Q: What does r²SCAN give for the recoil ejection of AlBr from the surface of initially bare Al(111), then modified (added Br: 3.6 per nm²) (kick along the outward normal to the group AlBr as a whole, which has 6 Al-Al bonds to the surface and whose Al lies 2.35 Å below the highest atom, 0.83 nm² cell at 0 K)?
A: The mean aluminum-aluminum bond length to the surface before the kick is 2.84 Å, the intragroup Al-Br bond length before the kick is 2.35 Å, the Σq_Bader of the group before the kick is 0.02 e, the Bader charge on the kicked Al atom before the kick is 0.79 e and the mean Bader charge ⟨q_Al⟩ of its bonding partners before the recoil is 0.05 e.